First-principles data

We ran PBEsol on Si: the Si(001) surface with 2 B, 1 P and 2 H added, and 2 Si removed, structure dfd3c9 and found that its energy relative to the starting structure is -0.28 eV.